With ωB97X-D3(BJ), we obtain for the first-order saddle point on the gas-phase ligand-exchange pathway from MoOF₄ + SiH₂I₂ to MoOF₃I + SiH₂FI (singlet PES) a Mo-F distance (breaking bond) of 2.04 Å, a Mo-F Mayer bond order (breaking bond) of 0.46, a Si-I distance (breaking bond) of 2.50 Å, a Si-I Mayer bond order (breaking bond) of 0.88, a Mo-I distance (forming bond) of 2.84 Å and a Mo-I Mayer bond order (forming bond) of 0.69. With r2SCAN, we obtain for O-deficient site (V_O) with added H close to the a-La₂O₃/a-SiO₂ interface (2.4 Å into the a-La₂O₃ from interface 1) (remark: one site in one model; shallow levels aren't counted; the passivant doesn't stay bonded at the defect; includes a wider rearrangement of the stack; its depth differs with its charge) a stable charge with the Fermi level at the VBM of amorphous La2O3 of 3 e and a stable charge with the Fermi level at the CBM of amorphous La2O3 of -1 e.